Calculated properties

1. Ho2CF2, slab cut parallel to the (11-20) plane, approximately 7 Å thick, with Er on the outermost Ho sites: PBEsol mean distance to the nearest neighbour 2.246 Å, height between the outermost atoms 5.528 Å, distance from a replaced site to the nearest atom of the rest of the film 2.178 Å
2. NaO [Immm], (010) surface, 9.7 Å film: HISS calculated band gap 3.9 eV
3. BaSr3Sb2O [I4mm]: HLE16 hole mass (harmonic mean over directions) 0.416 m_e
4. ordered WS1.5Te0.5 [C2/m], two-dimensional crystal, 4-layer slab: r2SCAN+D3(BJ) ionization energy 4.4 eV
5. PtV2Te6 [C2/m], two-dimensional crystal, 2-layer slab: HISS calculated band gap 0.0 eV
6. CaLi4As2 [C2/m]: PET-OMat-S (machine-learned potential) volume 18 Å³ per atom
7. InGa3BP5 [Cm]: HSE06 calculated band gap 0.9 eV
8. Ga3AlBAs5 [Cm], Ga-site Fe (site 2 of 3), 1/15 substitution: sX-LDA (remark: doubtful) calculated widest gap near the Fermi level 1.157 eV, calculated gap between filled and empty levels 0.286 eV